Simulation summary

r2SCAN meta-GGA predicts that YCu3O2(SeO3)2Cl (space group Pmmn, no. 59) has a C11 of 147 GPa, a C12 of 76.5 GPa, a C13 of 70.5 GPa, a C22 of 156 GPa, a C23 of 60.8 GPa and a C33 of 133 GPa.